First-principles data

- overall reaction RhF6(g) + 3 CH3CH(CH3)OH(g) → Rh(s) + 3 CH3C(CH3)O(g) + 6 HF(g): CCSD(T) with measured sublimation enthalpies heat of reaction at 298 K (ΔH) -8.87 eV
- amorphous InGaZnO_x (In/Ga/Zn molar ratio 5/1/3), Zn atom (bonded to 3 O; to 4 O without the defect; 1.70 Å from the defect) at an O vacancy with one H 3.0 Å away (charge -1; as H on metal; the missing O was bonded to 1 Ga and 2 Zn; the metals nearest to the vacant site are Ga at 1.6 Å, Zn at 1.7 Å, Zn at 2.0 Å, Zn at 3.0 Å and Zn at 3.2 Å): HSE06 on r²SCAN geometries (remark: such values missed their lab check; a learned potential made the glass; it may ionize in a larger cell; metals trap two of the electrons, and in HSE06 such forms are almost never as stable as charge +1) ⁶⁷Zn C_Q -10.7 MHz
- a-In-Zn-O (cation ratio In:Zn = 1:1), O atom (of those within 4 Å) whose 1s level changes most at an O vacancy holding two H (charge 0): DFT-r2SCAN (remark: such values missed their lab check; a learned potential made the glass; some sites aren't minima in HSE06; some sites include a lasting rearrangement of the glass) mean magnitude of the ¹⁷O quadrupolar coupling constant C_Q over 7 sites 2.64 MHz, min abs(C_Q) of ¹⁷O over 7 sites 1.40 MHz, max abs(C_Q) of ¹⁷O over 7 sites 5.15 MHz, ¹⁷O NQCC (C_Q) magnitude scatter (1σ, N = 7 sites) 1.35 MHz
- gas-phase reaction of Ru(CH2CHCH2)2(cod) with SiH4 giving Ru(CH2CHCH2)(SiH3)(cod) and CH3CHCH2, cod: 1,5-cyclooctadiene: PW6B95-D3(BJ)//ωB97X-D3(BJ) (remark: not checked against measurements) reaction enthalpy ΔH_r (298 K) 15.7 kJ mol⁻¹
- aqueous conversion of [In(C3H4N2)3(H2O)3]³⁺ (octahedral, singlet, ligand bound by 3 ring N, protonated at ring N ×3) to [In(C3H4N2)3(H2O)2]³⁺ (trigonal bipyramidal, singlet, ligand bound by 3 ring N, protonated at ring N ×3), balanced by liquid water; ligand, in any protonation state: imidazole: PBE0-D3(BJ)/SMD//B3LYP-D4 with no outer waters (remark: not checked against measurements) standard Gibbs energy difference (products − reactants) at 25 °C 14.0 kJ mol⁻¹
- amorphous InGaZnO_x (In/Ga/Zn molar ratio 1/1/2), O atom (neighbours Zn at 1.88 Å (which has 4 O), Zn at 2.04 Å (4 O), In at 2.12 Å (6 O), Zn at 2.14 Å (5 O)), melt-quench model no. 6, without defects, 1 eV smearing, energy calibration from the experimental ZnO peak position: LAK with a full core hole on r²SCAN geometries (remark: such values missed their lab check; a learned potential made the glass) O K-edge XANES onset energy at σ = 0.25 Mb 531.88 eV, spectral centroid E_c of the oxygen K-edge absorption in the range 528 to 548 eV 538.32 eV, oxygen K-edge absorption peak energy (1st of 4 peaks) 534.0 eV, energy position of oxygen K-edge XANES peak 2 of 4 535.6 eV, O K-edge photoabsorption peak location (no. 3 of 4) 537.8 eV, energy position of peak 4 of 4 in the O K-edge X-ray absorption near-edge structure 544.8 eV
- molybdenum (110) with 0.5 monolayer of adsorbed oxygen in threefold hollow sites, forming a (2×1) superstructure, one impact of a neutral 15 eV Ar atom, incident normal to the surface, aimed at a point 0.1 Å from the highest Mo atom, on a line 1.77 Å from O 1.1 Å above the top and 1.78 Å from O 1.1 Å above the top, slab at 0 K, at the time of maximum force acting on the projectile: PBEsol on r²SCAN geometries (remark: not checked against measurements; one trajectory, not a mean) potential energy U, with U = 0 for the slab at rest and the projectile infinitely far away 9.72 eV
- amorphous porous organosilicate (SiCOH) with a 2:3 molar ratio of methyl groups to silicon (Si27C18O45H54 structural model), reaction Si-CH3 + CH3OH → Si-OCH3 + CH4 of one molecule with one Si-CH3 bond, attack at the Si of one SiO3C1 unit, 1.83 Å bond taken as typical, leaving C attached to 3 H and 1 Si at 110°, 110° and 112° to this bond: rev-vdW-DF2 on r²SCAN+rVV10 geometries (remark: the same calculation in r2SCAN+rVV10 missed its lab check on reaction energies; the glass is a bond-switching model) ΔE_rxn (vs. free molecule + empty glass, by-product removed to the gas phase, negative = favourable) -1.10 eV
- amorphous HfO2 on amorphous In2O3, In atom (bonded to 4 O at 2.02 to 2.34 Å and 1 N at 2.17 Å; bonded to the added N; 2.2 Å into the amorphous In2O3 from the interface) at an O vacancy with 2 N in place of 2 O beside it (charge +3; spin moment 1 μB; 1.0 Å into the amorphous In2O3 from the interface) in a stack: r²SCAN ΔSCF on HSE06 geometries (remark: atoms' shifts narrowly missed their lab check; one small model of the interface; the mean of any spin-split line; includes a wider rearrangement of the stack; an unsure alignment; atoms move off their sites; the defect has rebonded away from its first site) In 3d binding energy shift with respect to the same atom without the defect 0.34 eV
- a-In-Zn-O (cation ratio In:Zn = 5:1), O atom (bonded to 4 In at 2.12 to 2.25 Å), defect-free quenched configuration #6: r²SCAN with semicore states (remark: such values missed their lab check; a learned potential made the glass; the sign means little, as η is near 1) ¹⁷O NMR quadrupolar coupling parameter C_Q -1.28 MHz
- indium substituting for silicon with added hydrogen close to the interface between Si4O5N2 and Si(001), at a depth of 3.4 Å in the Si from interface 1: DFT-HSE06 (remark: one site in one model; not checked against measurements) H binding energy for a Fermi level at the top of the Si valence band, measured from interstitial H lying 5.5 Å into the Si (positive means bound) 1.06 eV, binding energy E_B (reference: H interstitial 5.5 Å into the Si, E_F = (E_C + E_V)/2 in Si, positive means bound) 1.17 eV, binding energy E_B in the n-type limit (E_F at the Si CBM, reference: H interstitial 5.5 Å into the Si, positive means bound) 0.58 eV
- Ge(GeH3)(OH)F-GeH3 + F⁻ reaction in water (Ge-Ge cleavage, Ge cluster model), with 3 extra explicit water molecules and 1 M etchant, via an associative route: ωB97M-V/C-PCM//B3LYP-D4 (remark: this method missed its lab check) G_rel of the product complex (25 °C, reference: infinitely separated reactants) -11.0 kJ mol⁻¹